Computed values

| Formula | System | Functional | Density of states within about 0.2 eV of the Fermi level [states/eV per atom] |
|---|---|---|---|
| Ta-Nb compound Ta$_{2}$Nb$_{5}$ | thin film exposing the (0001) face, ~13 Å thick ({111} of the parent cubic lattice), outermost Ta replaced by Ti | DFT (PBEsol) | 1.474 |